Computed values

We ran HSE on orthorhombic Pca2_1 Hf₀.₅Zr₀.₅O₂ with La and Si on 6.25% and 3.12% of the cation sites and compensating V_O on 1.56% of the O sites (stress-free, one quasi-random Zr15Hf14La2SiO63 cell, single domain, axis 1 the long one and 3 along the polarization as counted from fluorite) (remark: not checked against measurements) and found that its 33 component of the piezoelectric stress tensor e is -1.04 C/m², its 31 component of the piezoelectric stress tensor e is -1.42 C/m², its 32 component of the piezoelectric stress tensor e is -1.49 C/m², its 15 component of the piezoelectric stress tensor e is -0.01 C/m² and its 24 component of the piezoelectric stress tensor e is 0.69 C/m². We ran GGA-PBEsol on Sc-doped wurtzite GaN with Sc on 8.33% of cation sites ((0001) film at +1% biaxial strain, one quasi-random Ga44Sc4N48 cell, single domain) (remark: not checked against measurements) and found that its 33 component of the piezoelectric stress tensor e is 1.12 C/m², its 31 component of the piezoelectric stress tensor e is -0.37 C/m², its 15 component of the piezoelectric stress tensor e is -0.23 C/m² and its e31,eff of a substrate-clamped thin film is -0.72 C/m². We ran r²SCAN+rVV10 on wurtzite-structure AlN containing 16.7 at.% zinc and 16.7 at.% germanium relative to total cations (stress-free, one quasi-random Al32Zn8Ge8N48 cell, single domain) (remark: not checked against measurements) and found that its 33 component of the piezoelectric stress tensor e is 1.11 C/m², its 31 component of the piezoelectric stress tensor e is -0.51 C/m², its 15 component of the piezoelectric stress tensor e is -0.32 C/m² and its e31,eff of a substrate-clamped thin film is -0.81 C/m². We ran r²SCAN on polar o-ZrO₂ with 6.25% of the cations replaced by Al and 1.56% of the O sites left vacant as compensation ((001) film at +1% biaxial strain, one quasi-random Zr30Al2O63 cell, single domain, axis 1 the long one and 3 along the polarization as counted from fluorite) (remark: not checked against measurements; the polar phase is strongly distorted) and found that its 33 component of the piezoelectric stress tensor e is -1.25 C/m², its 31 component of the piezoelectric stress tensor e is -1.70 C/m², its 32 component of the piezoelectric stress tensor e is -1.70 C/m², its 15 component of the piezoelectric stress tensor e is -0.28 C/m² and its 24 component of the piezoelectric stress tensor e is 1.01 C/m². We ran r²SCAN+rVV10 on polar orthorhombic (Pca21) HfO₂ with Sn on 6.25% of the cation sites ((111) film at +2% biaxial strain, one quasi-random Hf30Sn2O64 cell, single domain, axis 1 the long one and 3 along the polarization as counted from fluorite) (remark: not checked against measurements) and found that its 33 component of the piezoelectric stress tensor e is -1.96 C/m², its 31 component of the piezoelectric stress tensor e is -3.41 C/m², its 32 component of the piezoelectric stress tensor e is -2.01 C/m², its 15 component of the piezoelectric stress tensor e is -0.56 C/m² and its 24 component of the piezoelectric stress tensor e is 0.49 C/m². When In-doped wurtzite Al₀.₈₃Sc₀.₁₇N with In on 12.5% of cation sites (stress-free, one quasi-random Al34Sc8In6N48 cell, single domain) is calculated with GGA-PBEsol (remark: not checked against measurements), the 33 component of the piezoelectric stress tensor e is 1.83 C/m², the 31 component of the piezoelectric stress tensor e is -0.67 C/m², the 15 component of the piezoelectric stress tensor e is -0.34 C/m² and the e31,eff of a substrate-clamped thin film is -1.51 C/m². When wurtzite-structure GaN containing 4.17 at.% calcium and 2.08 at.% tantalum relative to total cations (stress-free, one quasi-random Ga45Ca2TaN48 cell, single domain) is calculated with r²SCAN+rVV10 (remark: not checked against measurements), the 33 component of the piezoelectric stress tensor e is 0.87 C/m², the 31 component of the piezoelectric stress tensor e is -0.44 C/m², the 15 component of the piezoelectric stress tensor e is -0.31 C/m² and the e31,eff of a substrate-clamped thin film is -0.69 C/m². We ran GGA-PBEsol on wurtzite-structure AlN alloyed with Sc at 25% cation-site occupancy, Sc atoms filling entire columns along c (stress-free, Al36Sc12N48 cell, single domain) and found that its 33 component of the piezoelectric stress tensor e is 2.30 C/m², its 31 component of the piezoelectric stress tensor e is -0.74 C/m², its 15 component of the piezoelectric stress tensor e is -0.29 C/m² and its e31,eff of a substrate-clamped thin film is -1.96 C/m². When wurtzite AlN with Li on 4.17% of the cation sites and Ta on 4.17% of the cation sites (stress-free, one quasi-random Al44Li2Ta2N48 cell, single domain) is calculated with HSE (remark: not checked against measurements), the 33 component of the piezoelectric stress tensor e is 1.78 C/m², the 31 component of the piezoelectric stress tensor e is -0.61 C/m², the 15 component of the piezoelectric stress tensor e is -0.29 C/m² and the e31,eff of a substrate-clamped thin film is -1.22 C/m². We ran GGA-PBEsol on wurtzite-structure AlN containing 25 at.% calcium and 25 at.% germanium relative to total cations (stress-free, one quasi-random Al24Ca12Ge12N48 cell, single domain) (remark: not checked against measurements) and found that its 33 component of the piezoelectric stress tensor e is 1.42 C/m², its 31 component of the piezoelectric stress tensor e is -0.55 C/m², its 15 component of the piezoelectric stress tensor e is -0.31 C/m² and its e31,eff of a substrate-clamped thin film is -1.16 C/m². When polar o-Hf₀.₅Zr₀.₅O₂ with 3.12% of the cations replaced by Mg and 1.56% of the O sites left vacant as compensation ((111) film at +1% biaxial strain, one quasi-random Zr16Hf15MgO63 cell, single domain, axis 1 the long one and 3 along the polarization as counted from fluorite) is calculated with r²SCAN (remark: not checked against measurements), the 33 component of the piezoelectric stress tensor e is -1.19 C/m², the 31 component of the piezoelectric stress tensor e is -2.15 C/m², the 32 component of the piezoelectric stress tensor e is -1.67 C/m², the 15 component of the piezoelectric stress tensor e is -0.35 C/m² and the 24 component of the piezoelectric stress tensor e is 0.66 C/m². We ran DFT-LDA on La-doped wurtzite Al₀.₇₅Sc₀.₂₅N with La on 16.7% of cation sites ((0001) film at +2% biaxial strain, one quasi-random Al28Sc12La8N48 cell, single domain) (remark: not checked against measurements) and found that its 33 component of the piezoelectric stress tensor e is 2.95 C/m², its 31 component of the piezoelectric stress tensor e is -0.67 C/m², its 15 component of the piezoelectric stress tensor e is -0.47 C/m² and its e31,eff of a substrate-clamped thin film is -2.78 C/m². When La-doped wurtzite AlN with La on 8.33% of cation sites ((0001) film at +3% biaxial strain, one quasi-random Al44La4N48 cell, single domain) is calculated with r²SCAN (remark: not checked against measurements), the 33 component of the piezoelectric stress tensor e is 2.11 C/m², the 31 component of the piezoelectric stress tensor e is -0.40 C/m², the 15 component of the piezoelectric stress tensor e is -0.20 C/m² and the e31,eff of a substrate-clamped thin film is -1.19 C/m². When polar orthorhombic (Pca21) Hf₀.₅Zr₀.₅O₂ with Ce on 6.25% of the cation sites ((111) film at -2% biaxial strain, one quasi-random Hf15Zr15Ce2O64 cell, single domain, axis 1 the long one and 3 along the polarization as counted from fluorite) is calculated with r²SCAN (remark: not checked against measurements), the 33 component of the piezoelectric stress tensor e is -1.73 C/m², the 31 component of the piezoelectric stress tensor e is -1.39 C/m², the 32 component of the piezoelectric stress tensor e is -1.69 C/m², the 15 component of the piezoelectric stress tensor e is -0.15 C/m² and the 24 component of the piezoelectric stress tensor e is 0.75 C/m². We ran GGA-PBEsol on Sc-doped wurtzite AlN with Sc on 33.3% of cation sites ((0001) film at -1% biaxial strain, one quasi-random Al32Sc16N48 cell, single domain) (remark: not checked against measurements) and found that its 33 component of the piezoelectric stress tensor e is 2.28 C/m², its 31 component of the piezoelectric stress tensor e is -0.78 C/m², its 15 component of the piezoelectric stress tensor e is -0.32 C/m² and its e31,eff of a substrate-clamped thin film is -2.22 C/m². We ran r²SCAN on Pca2₁ HfO₂ (stress-free, single domain, axis 1 the long one and 3 along the polarization as counted from fluorite) (remark: not checked against measurements) and found that its 33 component of the piezoelectric stress tensor e is -1.27 C/m², its 31 component of the piezoelectric stress tensor e is -1.81 C/m², its 32 component of the piezoelectric stress tensor e is -1.45 C/m², its 15 component of the piezoelectric stress tensor e is -0.29 C/m² and its 24 component of the piezoelectric stress tensor e is 0.63 C/m². When polar orthorhombic (Pca21) HfO₂ with La on 3.12% of the cation sites and Ta on 3.12% of the cation sites (stress-free, one quasi-random Hf30LaTaO64 cell, single domain, axis 1 the long one and 3 along the polarization as counted from fluorite) is calculated with GGA-PBEsol (remark: not checked against measurements), the 33 component of the piezoelectric stress tensor e is -1.43 C/m², the 31 component of the piezoelectric stress tensor e is -1.72 C/m², the 32 component of the piezoelectric stress tensor e is -1.42 C/m², the 15 component of the piezoelectric stress tensor e is -0.24 C/m² and the 24 component of the piezoelectric stress tensor e is 0.71 C/m². We ran HSE on polar o-ZrO₂ with 18.8% of the cations replaced by Sb and 4.69% of the O sites left vacant as compensation (stress-free, one quasi-random Zr26Sb6O61 cell, single domain, axis 1 the long one and 3 along the polarization as counted from fluorite) (remark: not checked against measurements) and found that its 33 component of the piezoelectric stress tensor e is -1.11 C/m², its 31 component of the piezoelectric stress tensor e is -2.26 C/m², its 32 component of the piezoelectric stress tensor e is -1.60 C/m², its 15 component of the piezoelectric stress tensor e is -0.63 C/m² and its 24 component of the piezoelectric stress tensor e is 0.35 C/m². We ran DFT-LDA on polar o-Hf₀.₅Zr₀.₅O₂ with 6.25% of the cations replaced by Ba and 3.12% of the O sites left vacant as compensation (stress-free, one quasi-random Hf15Zr15Ba2O62 cell, single domain, axis 1 the long one and 3 along the polarization as counted from fluorite) (remark: not checked against measurements) and found that its 33 component of the piezoelectric stress tensor e is -1.76 C/m², its 31 component of the piezoelectric stress tensor e is -1.17 C/m², its 32 component of the piezoelectric stress tensor e is -1.91 C/m², its 15 component of the piezoelectric stress tensor e is -0.19 C/m² and its 24 component of the piezoelectric stress tensor e is 0.55 C/m². We ran r²SCAN+rVV10 on In-doped wurtzite AlN with In on 8.33% of cation sites ((0001) film at -1% biaxial strain, one quasi-random Al44In4N48 cell, single domain) (remark: not checked against measurements) and found that its 33 component of the piezoelectric stress tensor e is 1.27 C/m², its 31 component of the piezoelectric stress tensor e is -0.66 C/m², its 15 component of the piezoelectric stress tensor e is -0.41 C/m² and its e31,eff of a substrate-clamped thin film is -1.00 C/m². When polar o-Hf₀.₅Zr₀.₅O₂ with 3.12% of the cations replaced by Sr and 1.56% of the O sites left vacant as compensation ((111) film at -2% biaxial strain, one quasi-random Zr16Hf15SrO63 cell, single domain, axis 1 the long one and 3 along the polarization as counted from fluorite) is calculated with r²SCAN (remark: not checked against measurements), the 33 component of the piezoelectric stress tensor e is -1.77 C/m², the 31 component of the piezoelectric stress tensor e is -1.33 C/m², the 32 component of the piezoelectric stress tensor e is -1.88 C/m², the 15 component of the piezoelectric stress tensor e is -0.19 C/m² and the 24 component of the piezoelectric stress tensor e is 0.66 C/m². We ran DFT-LDA on polar orthorhombic (Pca21) HfO2 with In on 6.25% of the cation sites and Nb on 6.25% of the cation sites (stress-free, one quasi-random Hf28In2Nb2O64 cell, single domain, axis 1 the long one and 3 along the polarization as counted from fluorite) (remark: not checked against measurements) and found that its 33 component of the piezoelectric stress tensor e is -1.49 C/m², its 31 component of the piezoelectric stress tensor e is -1.52 C/m², its 32 component of the piezoelectric stress tensor e is -1.37 C/m², its 15 component of the piezoelectric stress tensor e is -0.19 C/m² and its 24 component of the piezoelectric stress tensor e is 0.72 C/m². We ran r²SCAN on Zn/O co-substituted wurtzite GaN (2.08% of cation sites Zn, 2.08% of anion sites O) (stress-free, one quasi-random Ga47ZnN47O cell, single domain) (remark: not checked against measurements) and found that its 33 component of the piezoelectric stress tensor e is 0.74 C/m², its 31 component of the piezoelectric stress tensor e is -0.41 C/m², its 15 component of the piezoelectric stress tensor e is -0.28 C/m² and its e31,eff of a substrate-clamped thin film is -0.58 C/m². We ran GGA-PBEsol on polar o-HfO₂ with 6.25% of the cations replaced by Cd and 3.12% of the O sites left vacant as compensation (stress-free, one quasi-random Hf30Cd2O62 cell, single domain, axis 1 the long one and 3 along the polarization as counted from fluorite) (remark: not checked against measurements) and found that its 33 component of the piezoelectric stress tensor e is -1.07 C/m², its 31 component of the piezoelectric stress tensor e is -1.18 C/m², its 32 component of the piezoelectric stress tensor e is -1.31 C/m², its 15 component of the piezoelectric stress tensor e is -0.13 C/m² and its 24 component of the piezoelectric stress tensor e is 0.54 C/m².